First-principles data

Fe₄Ni₃ intermetallic (R3m), (11-20)-oriented surface, 4.9 Å thick film by DFT (PBEsol) → N(E) within ~0.2 eV of E_F 1.128 states/eV per atom, spin polarization near the Fermi level -63.59 %, maximum site-projected spin moment 2.933 Bohr magnetons
CaMg2PBi (P3m1), (11-20) surface, 8.9 Å film by AM05 → ionization energy 3.93 eV
SrPt₃P (strontium platinum phosphide) (C2/m), K(Sr) center, sublattice concentration 1/6 by DFT (PBEsol) → ΔE_sub 2.34 eV
ScNiGa₅ intermetallic (P4/mmm), Ga(Ni)× center, pure-element reservoirs, 28-atom supercell by SevenNet-l3i5 (machine-learned potential) → formation enthalpy 1.86 eV